orthorhombic AmLiO2 [Pnma, no. 62]
functional: DFT (r2SCAN)
energy of formation: -2.7 eV/atom

cubic Ti8Sr7BaO24 [Pm-3m, no. 221]
functional: DFT (r2SCAN)
energy of formation: -3.4 eV/atom